Computed values

1. CuSnCl3 (space group R-3c), (21-31) surface: r²SCAN+rVV10 (remark: perhaps lowered by a distortion) E_surf 0.24 J m-2
2. monoclinic InCu3O3 (space group C2/c, monoclinic): DFT-r2SCAN formation energy from the elements -0.93 eV per atom
3. K4UO2(CO3)3 (space group C2/c): DFT-HSE06 E (HSE06) 36 GPa, G 14 GPa, bulk modulus of elasticity 29 GPa, lowest shear modulus over all planes and directions 10.2 GPa, ratio of minimum linear compressibility to volume compressibility 19.2 %
4. triclinic NbPtLaO6 (space group P-1, triclinic): DFT-HSE06 computed smallest direct band-gap energy Eg,dir 2.23 eV, volumetric mass density 7.65 g cm⁻³
5. Bi2SnO6 (space group Pna21): DFT-HSE06 computed smallest direct band-gap energy Eg,dir 2.73 eV
6. orthorhombic Cu2Rb3O5 (space group Cmcm, orthorhombic): r²SCAN+U formation energy from the elements -1.00 eV per atom
7. monoclinic Mo2Hf4La (space group Pm, monoclinic): DFT-r2SCAN net magnetic moment μ 0.00 μB/atom
8. BaY2MnHPO2F2 (space group R3m): DFT-r2SCAN net magnetic moment μ 0.00 μB/atom
9. La2Mn4GeSiC2 (space group Amm2): DFT-r2SCAN computed bandgap 0.00 eV
10. trigonal GaGeBi2 (space group P3, trigonal): r²SCAN+rVV10 volumetric mass density 7.49 g cm⁻³, E_compound − E_competing phases 70 meV atom⁻¹, atomisation energy per atom 2.98 eV per atom, DOS at EF 0.14 per eV per atom
11. Ca5PtSi2 (space group I4/mcm): DFT-PBEsol bulk modulus K 46 GPa
12. Ag4TeO5 (space group P-1): DFT-r2SCAN bulk modulus K 68 GPa
13. YCoMnF7 (space group Pnma): r²SCAN+U formation energy from the elements -3.32 eV per atom
14. ScGa3N4 (space group Pmn21): DFT-r2SCAN average volume per atom 11.4 Å³ per atom
15. tetragonal NbTiHf2Ge2 (space group P-4m2, tetragonal): DFT-r2SCAN formation energy from the elements -0.72 eV per atom
16. antifluorite Rb2Te (space group Fm-3m): r²SCAN+rVV10 formation energy from the elements -1.19 eV per atom